When orthorhombic LaIO4 (C222_1) is calculated with r2SCAN+rVV10, the net magnetic moment μ is 0.00 μB per atom.